Simulation summary

Na2PtS2 [Cmc21], (100) surface, 3.6 Å film | r²SCAN | electron affinity: 2.8 eV
Mg2O3Zn(010) [Ama2], film 4.0 angstroms in thickness | r²SCAN+D3(BJ)-ATM | electron affinity: 3.1 eV